Q: What does r2SCAN+rVV10 give for In3Tl2RbCl6 (C2/m)?
A: The mean energy of the filled indium 5s states measured from the valence band edge is -2.28 eV, the electron occupation of the 5p subshell per indium atom is 0.8, the electron occupation of the 3p subshell per chlorine atom is 5.5 and the mean energy of the filled chlorine 3p states measured from the valence band edge is -2.76 eV.

Task: estimate the r2SCAN+rVV10 result for SnGaRbTe3 (Cmcm).
Answer: zz component of the Rb electric-field-gradient tensor in its principal axis system 0.39 ×10²¹ V/m², EFG asymmetry (Rb) 0.95, magnitude of e²qQ/h at the Rb site 1.26 MHz, Rb NQR frequency ν_NQR (highest line) 0.721 MHz, zz component of the Ga electric-field-gradient tensor in its principal axis system -5.28 ×10²¹ V/m² and EFG asymmetry (Ga) 0.43